DFT results

Pb2SnSTe2(11-20) (No. 164), slab thickness = 8.8 Å
functional: DFT-LDA
ionization energy: 4.68 eV

lead hafnium oxide(110) (No. 12), slab thickness = 3.7 Å
functional: rev-vdW-DF2
ionization energy: 5.60 eV

Si (P21/m), (010) surface, 3.8 Å film, hydrogen-capped
functional: r²SCAN+rVV10
ionization energy: 5.77 eV

K2CdGeSe4(001) (No. 121), slab thickness = 16.9 Å
functional: optPBE-vdW
ionization energy: 5.41 eV